When CuCsSi2 (P42/mmc) is calculated with r2SCAN meta-GGA (remark: doubtful), the mh* (harmonic average over directions) is 0.686 mₑ.
When Ca4GeTe5 (I4/mmm) is calculated with r2SCAN meta-GGA, the mh* (harmonic average over directions) is 0.172 mₑ.
We ran DFT (PBEsol) on CaSc2O4 (Cmcm) (remark: doubtful) and found that its mh* (harmonic average over directions) is 1.262 mₑ.
We ran DFT-LDA on Cd2P2O7 (C2/m) and found that its mh* (harmonic average over directions) is 1.474 mₑ.
When Pb2SeS3 (Pm) is calculated with r2SCAN meta-GGA, the mh* (harmonic average over directions) is 0.379 mₑ and the maximum zone-centre vibrational frequency of the computational cell is 482.6 1/cm.
We ran vdW-DF on Na2CaSnSTe3 (Cm) (remark: doubtful) and found that its mh* (harmonic average over directions) is 1.040 mₑ.
We ran r2SCAN meta-GGA on Al4InP5 (Cm) and found that its mh* (harmonic average over directions) is 0.385 mₑ and its maximum zone-centre vibrational frequency of the computational cell is 444.1 1/cm.
When Ca2SiF8 (C2/m) is calculated with PBEsol+D3 (remark: doubtful), the mh* (harmonic average over directions) is 3.123 mₑ.
We ran DFT (PBEsol) on Al3AgAs2Se2 (P-4m2) and found that its mh* (harmonic average over directions) is 0.304 mₑ, its Voigt–Reuss–Hill shear modulus is 25.70 GPa, its VRH Young's modulus is 68.29 GPa, its second-order elastic constant C11 is 112.0 GPa and its second-order elastic constant C12 is 32.58 GPa.
We ran MS2 on Sr3BrCl5 (Amm2) (remark: doubtful) and found that its mh* (harmonic average over directions) is 2.302 mₑ.
When BiSbSTeSe (Cm) is calculated with BEEF-vdW, the mh* (harmonic average over directions) is 0.368 mₑ.
When Li2BaSe2 (P-3m1) is calculated with r2SCAN+rVV10, the mh* (harmonic average over directions) is 0.585 mₑ.
When CaLiTeI (R3m) is calculated with r2SCAN meta-GGA (remark: doubtful: two programs disagree under PBEsol), the mh* (harmonic average over directions) is 1.776 mₑ.
We ran r2SCAN+rVV10 on Ge2As2S2Te3 (R3m) (remark: doubtful: two programs disagree under rVV10) and found that its mh* (harmonic average over directions) is 0.318 mₑ.
When YLaAg2Se4 (P2/m) is calculated with r2SCAN meta-GGA (remark: doubtful), the mh* (harmonic average over directions) is 0.532 mₑ.
When OsAs4 (C2221) is calculated with DFT-LDA (remark: doubtful: the gap is so narrow that the bands may be inverted), the mh* (harmonic average over directions) is 0.417 mₑ.